r²SCAN-D4//ωB97X-D3(BJ) run on pre-reactive complex for gas-phase ligand exchange between TaH(CH3)3Cl and AlH3 to form TaH2(CH3)3 and AlH2Cl, spin multiplicity 1 (remark: not checked against measurements) finished: enthalpy at 298 K with respect to the infinitely separated reactants = -134.6 kJ/mol
ωB97M-V//ωB97X-D3(BJ) run on complex of Zr(SiCl3)F3 with HF resulting from gas-phase silyl group transfer between ZrF4 and SiHCl3, spin multiplicity 1 (remark: not checked against measurements) finished: enthalpy at 298 K with respect to the infinitely separated reactants = 155.9 kJ/mol